Calculated properties

According to DFT-r2SCAN, LaIrGe3 [I4mm] has a bulk modulus of 112 GPa.